Calculated properties

ZnGePAs [Cc, #9] | PBEsol (remark: doubtful) | conduction-band effective mass: 0.06 m_0
Ag3Bi3ZrS8 [R-3m] | HSE06 (remark: doubtful) | conduction-band effective mass: 0.26 m_0
SnGeS3 [P21/c, #14], atomically thin sheet, 1 layer thick | rev-vdW-DF2 | conduction-band effective mass: 0.82 m_0
In8Se7S [R3m, #160] | r2SCAN+D3(BJ) | conduction-band effective mass: 0.12 m_0
MgAsP [Pna21, #33] | WC | conduction-band effective mass: 0.48 m_0
HgZn4S2Te3 [Cm, #8] | r2SCAN+SOC | conduction-band effective mass: 0.11 m_0
MgHgTeSe [Pm, #6] | r2SCAN | conduction-band effective mass: 0.11 m_0
Cs4Ca2Cl4IBr3 [Amm2] | AM05 | conduction-band effective mass: 0.37 m_0